Crystal, Space group, Case, Theory, Result
tetragonal Ti3Si2, "P4/mbm, #127", start: r²SCAN, G₀W₀@r2SCAN, inelastic lifetime τ of 2 eV electrons in the G0W0 approximation 5.6 fs; G0W0 electron inelastic mean free path at 2 eV 1.3 nm; G0W0 quasiparticle lifetime of holes 2 eV below the Fermi level 4.6 fs; inelastic scattering length of holes at 2 eV in the G0W0 approximation 1.5 nm; G0W0 electron inelastic mean free path at 5 eV 0.4 nm
antifluorite dipotassium oxide, -, "temperature: 300, mass of: O, mass: 45.2", "Boltzmann equation in r2SCAN, with O's mass set to 45.2", "average lattice thermal conductivity at 300 K (BTE, r2SCAN) with the atomic mass of one element changed 2.65 W/(m·K); lattice thermal conductivity along the most conductive direction at 300 K (BTE, r2SCAN, atomic mass of one element changed) 2.65 W/(m·K); smallest principal component of the lattice thermal conductivity tensor at 300 K from the Boltzmann transport equation with r²SCAN and a modified mass for one element 2.65 W/(m·K); ratio of maximum to minimum directional lattice thermal conductivity at 300 K from the Boltzmann transport equation with r2SCAN and an altered atomic mass for one element 1.00; isotopically pure average lattice thermal conductivity at 300 K (r2SCAN, BTE, one element's mass changed) 2.66 W/(m·K); mean relative phonon linewidth at 300 K (BTE, r2SCAN, one element's mass changed) 6.30 %"
SrMnTeO6, P312, -, r2SCAN+U, calculated direct gap Eg^dir 3.05 eV
trigonal Hf2TiN3, "P-3m1, #164", "double counting: following, bands: r2scan, kelvin: 600, wavelength: 5000", "r2SCAN+DMFT at 600 K with no U on the anions, paramagnetic, from the conductivity under 0.5 eV", effective plasma frequency ωp from the DMFT optical spectral weight below 0.5 eV 7.53 eV
orthorhombic KGaSb4, "Pnma, #62", -, r2SCAN+rVV10, "max. principal κL (300 K, BTE, r2SCAN) 3.37 W/(m·K)"
Li2HgSiTe4, I-42m, -, DFT (r2SCAN), V/N 30.6 A^3/atom
TiV6Cr, Pm-3, -, DFT (r2SCAN), formation energy from the elements 0.10 eV atom⁻¹
cubic Ba4O3, "Pm-3m, #221", (111)-oriented surface, r2SCAN+rVV10, E_surf 0.61 J/m2
orthorhombic Sr2RhO3, "Immm, #71", -, DFT (r2SCAN), calculated density 6.02 g/cm^3; E_hull (compound itself excluded from the hull) 14 meV per atom; cohesive energy 5.21 eV atom⁻¹
trigonal Li2TeCl6, "P-31m, #162", -, hybrid DFT (HSE06), calculated VBM–CBM gap 3.43 eV
cubic Tl2PdF6, "Fm-3m, #225", -, r2SCAN+rVV10, magnetic moment 0.00 μB/atom
bavsiite (BaVSi2O7), -, -, r2SCAN+U, calculated VBM–CBM gap 2.53 eV